Calculated properties

rhombohedral ordered Ga0.5Al0.5Sb(11-20) slab [R3m], t_film = 8.8 Å | HSE06@PBE | calculated minimum direct band gap 1.524 eV
trigonal Hf2TaNbN4 [P3m1] | r2SCAN meta-GGA | cell parameter a 3.046 Å | c-axis length 11.00 Å